## orthorhombic lead(II) chromate
r2SCAN results
average Bader volume per Pb atom: 21.1 Å3
average Bader volume per Cr atom: 7.0 Å3
average Bader volume per O atom: 15.0 Å3

## double perovskite Ca2CrTaO6
r2SCAN+U results
average Bader volume per Ca atom: 11.3 Å3
average Bader volume per Cr atom: 7.6 Å3
average Bader volume per Ta atom: 8.8 Å3
average Bader volume per O atom: 12.6 Å3

## HfNbS4 in P2/m
r2SCAN+rVV10 results
average Bader volume per Hf atom: 11.9 Å3
average Bader volume per Nb atom: 12.3 Å3
average Bader volume per S atom: 25.9 Å3

## tetragonal TiNbSi2P2 in P4mm, #99
r2SCAN results
average Bader volume per Ti atom: 9.4 Å3
average Bader volume per Nb atom: 12.9 Å3
average Bader volume per Si atom: 15.4 Å3
average Bader volume per P atom: 18.3 Å3

## orthorhombic Ba2PdPaS5 in Cmc21, #36
r2SCAN+rVV10 results
average Bader volume per Ba atom: 25.7 Å3
average Bader volume per Pd atom: 19.7 Å3
average Bader volume per Pa atom: 18.8 Å3
average Bader volume per S atom: 27.9 Å3

## orthorhombic CuMg14NiO16 in Pmmm, #47
r2SCAN+U results
average Bader volume per Cu atom: 8.7 Å3
average Bader volume per Mg atom: 4.5 Å3
average Bader volume per Ni atom: 8.5 Å3
average Bader volume per O atom: 13.6 Å3

## orthorhombic RaAg2SnS4 in I222, #23
r2SCAN+rVV10 results
average Bader volume per Ag atom: 22.1 Å3
average Bader volume per Ra atom: 30.1 Å3
average Bader volume per Sn atom: 17.4 Å3
average Bader volume per S atom: 28.4 Å3

## TiMnC in P-62m
r2SCAN results
average Bader volume per Ti atom: 8.1 Å3
average Bader volume per Mn atom: 10.2 Å3
average Bader volume per C atom: 10.4 Å3